Calculated properties

Task: estimate the r2SCAN result for Pd2AuZn (P4/mmm).
Answer: formation energy -0.36 eV/atom

Q: What does PBEsol give for CsKRuI₆ (cesium potassium ruthenium iodide) (R3̄m, #166) (2:2 superlattice)?
A: The magnetic moment is 0.22 μB/atom.

Q: What does HSE12s give for Ca₂Eu₂As₂O (Cmm2, #35) (2:2 superlattice)?
A: The magnetic moment is 2.00 μB/atom.

Q: What does SCAN give for linzhiite (FeSi₂)?
A: The formation energy is -0.31 eV/atom.
When it is measured, the formation enthalpy is -77.8 kJ/mol (tetragonal).

Task: estimate the BEEF-vdW result for the Sr-Mg-Au compound SrMg₂Au (Cmcm, #63) (remark: doubtful: it includes the strain energy of another functional's geometry).
Answer: formation energy -0.45 eV/atom

Q: What does PET-OMat-S (machine-learned potential) give for B4SbAsP2 (Pm) (1 + 1 superlattice)?
A: The volume is 13.8 Å³/atom.

Q: What does r2SCAN give for MnRu2Sb (P4/mmm)?
A: The magnetic moment is 0.99 μB/atom.

Task: estimate the HSE12s result for Cs₂LaScCd₂S₆ (C2/m, #12) (1:1 superlattice).
Answer: calculated band gap 3.44 eV

Task: estimate the r2SCAN result for Sc₄Zn₂SeS (C2/m, #12) (2:2 superlattice).
Answer: volume 19.2 Å³/atom

Task: estimate the r2SCAN+rVV10 result for VCoIrSi3 (R3m) (1 + 1 superlattice).
Answer: density of states within about 0.4 eV of the Fermi level 0.555 states/eV per atom

Task: estimate the r2SCAN result for Ca₂LaGeN (P4/mmm, #123).
Answer: lattice constant a 4.802 Å, lattice constant c 5.013 Å, density 4.391 g/cm³, mean distance to the nearest neighbour 2.621 Å and mean distance from La to its 2 nearest neighbours 2.507 Å

Q: What does PBEsol give for ordered InTe₀.₅Se₀.₅ (R3m, #160)?
A: The calculated band gap is 0.00 eV.

Q: What does PBEsol give for Ag2Cd2InGa (Pm)?
A: The density of states within about 0.4 eV of the Fermi level is 0.312 states/eV per atom.

Q: What does PBEsol give for MgSiN₂ (Cm, #8) (remark: doubtful)?
A: The hole mass (harmonic mean over directions) is 1.286 m_e.

Task: estimate the HSE06 result for AlGaTe₃ (aluminum gallium telluride) (Imm2, #44) (1:1 superlattice).
Answer: onset of strong absorption (10 per μm) 3.138 eV, reflectance at 589 nm 22.39 %, refractive index at 589 nm 2.796, extinction coefficient at 589 nm 0.043, refractive index at 193 nm 1.820 and extinction coefficient at 193 nm 2.199

Q: What does r2SCAN+D3(BJ) give for ordered Ba₀.₅Sr₀.₅At₂ (P3̄m1, #164) (2:2 superlattice)?
A: The formation energy is -1.99 eV/atom.

Task: estimate the PBEsol result for K₂Au₄AsP (Pc, #7) (2:2 superlattice).
Answer: formation energy -0.27 eV/atom

Q: What does PBEsol+DMFT give for Mn₂Co₄SiGe (P4/nmm, #129) (2:2 superlattice)?
A: The largest lasting moment of a d shell in the paramagnet is 3.358 μB and the largest instantaneous moment of a d shell is 3.545 μB.

Task: estimate the r2SCAN result for the Sc-Pt-Pd-Cd compound ScPtPdCd (I4̄m2, #119).
Answer: density of states within about 0.4 eV of the Fermi level 0.465 states/eV per atom

Q: What does SevenNet-0 (machine-learned potential) give for Ti₃SnN (titanium tin nitride) (Cmcm, #63)?
A: The volume is 15.3 Å³/atom.

Q: What does rVV10 give for the Hf-Ga compound Hf₂Ga (I4/mcm, #140)?
A: The density of states within about 0.4 eV of the Fermi level is 1.026 states/eV per atom.

Q: What does HSE06 give for LaZrCo2SiGe (P2/m) (1 + 1 superlattice)?
A: The calculated band gap is 0.00 eV.

Task: estimate the PBEsol result for Ca₂PN₃ (Cmc2₁, #36).
Answer: hole mass (harmonic mean over directions) 1.650 m_e and median energy of the optical transitions 7.479 eV

Task: estimate the PET-MAD-S 1.6 (machine-learned potential) result for V2InC (P63/mmc).
Answer: volume 13.3 Å³/atom

Task: estimate the MACE-MPA-0 (machine-learned potential) result for B82-Zr₂Al (P6₃/mmc, #194).
Answer: formation energy -0.36 eV/atom

Task: estimate the r2SCAN+rVV10 result for Ni2GaSnAl (P2/c) (2 + 2 superlattice).
Answer: calculated band gap 0.00 eV

Task: estimate the r2SCAN result for the Nb-Mo-Ru-Ag compound Nb₂MoRu₄Ag (P4/mmm, #123).
Answer: formation energy -0.02 eV/atom

Q: What does HISS give for cubic BaSnO₃?
A: The calculated band gap is 3.96 eV.
In experiments on BaSnO3 (Pm-3m), the band gap is 3.1 eV (perovskite).

Q: What does SevenNet-0 (machine-learned potential) give for BaSrGaNbO₆ (R3̄m, #166) (2:2 superlattice)?
A: The shear modulus (Hill average) is 74.57 GPa, the Young's modulus (Hill average) is 191.6 GPa, the Poisson's ratio (Hill average) is 0.285, the longitudinal speed of sound in a polycrystal is 6.396 km/s, the transverse speed of sound in a polycrystal is 3.509 km/s and the elastic Debye temperature is 492.1 K.

Task: estimate the HSE06+BSE result for AcHFI (R3m, #160).
Answer: binding energy of the lowest direct exciton 0.729 eV, energy of the lowest bright exciton 4.552 eV and refractive index at 589 nm with excitons 2.234

Task: estimate the mBEEF result for AgSb (Pmma) (remark: doubtful: it includes the strain energy of another functional's geometry).
Answer: formation energy 0.04 eV/atom

Q: What does r2SCAN give for V₄C₂SnGe (P6̄m2, #187) (1:1 superlattice)?
A: The volume is 12.6 Å³/atom.